tetragonal intermetallic Y4Ru3Cu (P4/mmm, No. 123) / r2SCAN / average partial charge on yttrium by Bader partitioning 1.51 e / average partial charge on ruthenium by Bader partitioning -1.67 e / average partial charge on copper by Bader partitioning -1.01 e
orthorhombic Zr3Mn2Si3 (zirconium manganese silicide) (Cmcm, No. 63) / r2SCAN / average partial charge on zirconium by Bader partitioning 1.38 e / average partial charge on manganese by Bader partitioning 0.04 e / average partial charge on silicon by Bader partitioning -1.41 e
triclinic FeGe3 (iron germanide) (P-1, No. 2) / r2SCAN / average partial charge on iron by Bader partitioning -0.07 e / average partial charge on germanium by Bader partitioning 0.02 e
monoclinic BaSrAuO3 (barium strontium gold oxide) (C2/m, No. 12) / r2SCAN / average partial charge on barium by Bader partitioning 1.52 e / average partial charge on strontium by Bader partitioning 1.59 e / average partial charge on gold by Bader partitioning 0.61 e / average partial charge on oxygen by Bader partitioning -1.24 e
rhombohedral YScTeS (R3m, No. 160) / r2SCAN / average partial charge on yttrium by Bader partitioning 1.69 e / average partial charge on scandium by Bader partitioning 1.51 e / average partial charge on tellurium by Bader partitioning -1.36 e / average partial charge on sulfur by Bader partitioning -1.84 e
Gd3Mg3CuAl2 (P-62m) / r2SCAN / average partial charge on gadolinium by Bader partitioning 1.24 e / average partial charge on magnesium by Bader partitioning 1.26 e / average partial charge on copper by Bader partitioning -2.86 e / average partial charge on aluminum by Bader partitioning -2.32 e
ThPt2B2C (I4/mmm) / r2SCAN / average partial charge on thorium by Bader partitioning 2.11 e / average partial charge on platinum by Bader partitioning -0.68 e / average partial charge on boron by Bader partitioning 0.91 e / average partial charge on carbon by Bader partitioning -2.57 e
monoclinic Co2SbTe3 (Pm, No. 6) / r2SCAN / average partial charge on cobalt by Bader partitioning 0.09 e / average partial charge on antimony by Bader partitioning 0.22 e / average partial charge on tellurium by Bader partitioning -0.13 e
cubic Ra2MnWO6 (radium manganese tungsten oxide) (Fm-3m, No. 225) / r²SCAN+U / average partial charge on radium by Bader partitioning 1.64 e / average partial charge on manganese by Bader partitioning 1.56 e / average partial charge on tungsten by Bader partitioning 3.14 e / average partial charge on oxygen by Bader partitioning -1.33 e
monoclinic intermetallic La5CoRh (P21/m, No. 11) / r2SCAN / average partial charge on lanthanum by Bader partitioning 0.72 e / average partial charge on cobalt by Bader partitioning -1.63 e / average partial charge on rhodium by Bader partitioning -1.96 e
FeTh2Se5 (C2/c) / r2SCAN / average partial charge on iron by Bader partitioning 0.99 e / average partial charge on thorium by Bader partitioning 2.26 e / average partial charge on selenium by Bader partitioning -1.10 e
trigonal Rb3Ag2NiCl9 (rubidium silver nickel chloride) (P-3m1, No. 164) / r²SCAN+U+rVV10 / average partial charge on rubidium by Bader partitioning 0.88 e / average partial charge on silver by Bader partitioning 0.83 e / average partial charge on nickel by Bader partitioning 1.16 e / average partial charge on chlorine by Bader partitioning -0.61 e